| Compound | Symmetry | Case | Method | Remark | Formation energy [eV atom⁻¹] |
|---|---|---|---|---|---|
| Bi2S3 | - | sheet | SevenNet-0+D3(BJ) (machine-learned potential) | - | -0.41 |
| WHfO4 | Cmmm | - | DFT-LDA | doubtful: it includes the strain energy of another functional's geometry | -2.92 |